First-principles data

- Nb5Se4 in I4/m, neutral Nb vacancy (12-fold site), 27-atom cell: PBEsol average outward movement of the atoms coordinating the defect site -0.011 Å, maximum change in position of a host atom 0.082 Å
- CaF2-type platinum dialuminide (111) surface, 13.6 Å thick film: r²SCAN (remark: doubtful: it includes the strain energy of another functional's geometry) surface energy σ 1.29 J/m2
- ordered In0.5Ga0.5S in P63mc, hexagonal, 2D slab, 4 ML: r2SCAN+D4 (remark: doubtful) ionization potential (IP) 6.61 eV
- molybdenum ditelluride in P21/m, monoclinic, 2D slab, 3 ML: PBE+D3(BJ) mean NN distance 2.731 Å, out-of-plane distance between the outermost atoms 17.44 Å, mean interlayer spacing ⟨d⟩ 6.662 Å